DFT results

1. a-InGaZnO4 (low density, 4.75 g/cc), O atom (neighbours Ga at 1.84 Å (which has 4 O), Ga at 1.89 Å (4 O), Ga at 1.92 Å (4 O)), defect-free, quenched sample 7, 1 eV broadening, energy scale calibrated to ZnO's measured peak: r2SCAN with half a core hole (remark: not checked against measurements; a learned potential made the glass) X-ray absorption cross section at the single peak of the oxygen K edge 1.46 Mb